the reconstructed clean β-Si3N4(0001) surface after adsorption of 2.7 HF molecules per nm² (surface unit cell of 1.50 nm²) was studied in RPBE//r2SCAN+rVV10 (remark: a rebuilt layer, which a real surface needn't reach), where its shift of the vacuum level from the unmodified surface (against the potential deep in the slab) equals -0.44 eV. Within r2SCAN+rVV10, Ge(110), with one H on each top Ge atom, after replacing 8.8 H per nm² by Cl (1.36 nm² cell) (remark: this method missed its lab check on level shifts) is found to have a shift of the vacuum level from the unmodified surface (against the potential deep in the slab) of 1.85 eV. Within HSE06//r2SCAN+rVV10, a rearranged surface-fluorinated m-HfO2(-111) slab bearing F, with HF adsorbed at an areal density of 6.1 nm⁻² (surface unit cell of 1.31 nm²) (remark: a rebuilt layer, which a real surface needn't reach) is found to have a shift of the vacuum level from the unmodified surface (against the potential deep in the slab) of -1.56 eV. Within rev-vdW-DF2//r2SCAN+rVV10, initially bare (110)-oriented rutile GeO2 after a surface uptake of 1.9 × 10¹⁴ HF/cm² (surface unit cell of 1.07 nm²) (remark: sensitive to the slab's thickness) is found to have a shift of the vacuum level from the unmodified surface (against the potential deep in the slab) of -0.21 eV. bare SrO-terminated tetragonal SrTiO3(001) after adsorption of 2.5 HF per nm² (surface unit cell of 1.21 nm²) was studied in HSE06//r2SCAN+rVV10, where its shift of the vacuum level from the unmodified surface (against the potential deep in the slab) equals 1.68 eV. Within HSE06//r2SCAN+rVV10, anatase TiO2(001), initially without adsorbates, modified by swapping 7.0 O per square nanometre for 2 F apiece (surface unit cell of 1.28 nm²) (remark: the starting surface has a lower form) is found to have a shift of the vacuum level from the unmodified surface (against the potential deep in the slab) of 2.31 eV. initially bare bixbyite Y2O3(111), after adsorbing 1.5 HBr per nm² (1.94 nm² cell) was studied in HSE06//r2SCAN+rVV10, where its shift of the vacuum level from the unmodified surface (against the potential deep in the slab) equals 0.34 eV. the initially clean (10-10) surface of GaN after 3.0 N per nm² have each been replaced by 3 F (surface unit cell of 0.99 nm²) was studied in RPBE//r2SCAN+rVV10, where its shift of the vacuum level from the unmodified surface (against the potential deep in the slab) equals 3.19 eV. HBr-treated MoO3(010) (alpha phase, bare before treatment, 7.0 molecules adsorbed per nm²) (surface unit cell of 1.29 nm²) was studied in rev-vdW-DF2//r2SCAN+rVV10 (remark: a rebuilt layer, which a real surface needn't reach; the slab may be too thin), where its shift of the vacuum level from the unmodified surface (against the potential deep in the slab) equals -1.39 eV. Within RPBE//r2SCAN+rVV10, AlN(10-10), with one F on each top Al and one H on each top N, after replacing 2.2 N per nm² by 3 F each (0.93 nm² cell) (remark: a rebuilt layer, which a real surface needn't reach) is found to have a shift of the vacuum level from the unmodified surface (against the potential deep in the slab) of 0.26 eV. 1L-MoS2 after adsorption of 2.9 H/nm² (surface unit cell of 1.40 nm²) was studied in RPBE//r2SCAN+rVV10 (remark: a rebuilt layer, which a real surface needn't reach), where its shift of the vacuum level from the unmodified surface (against the potential deep in the slab) equals -0.39 eV. Within HSE06//r2SCAN+rVV10, initially bare Cu2O(111), after replacing 0.8 O per nm² by 2 Cl each (1.24 nm² cell) (remark: a rebuilt layer, which a real surface needn't reach) is found to have a shift of the vacuum level from the unmodified surface (against the potential deep in the slab) of 0.31 eV. hydroxylated h-La2O3(0001) (rearranged, surface OH) after OH → Br substitution at 5.0 nm⁻² (surface unit cell of 1.20 nm²) was studied in rev-vdW-DF2//r2SCAN+rVV10 (remark: a rebuilt layer, which a real surface needn't reach), where its shift of the vacuum level from the unmodified surface (against the potential deep in the slab) equals 2.32 eV. Cl-modified α-quartz SiO2(0001) with Cl in place of 6.3 OH per nm², on a surface of 9.7 geminal silanols per nm² (surface unit cell of 1.44 nm²) was studied in RPBE//r2SCAN+rVV10 (remark: a rebuilt layer, which a real surface needn't reach), where its shift of the vacuum level from the unmodified surface (against the potential deep in the slab) equals 0.36 eV.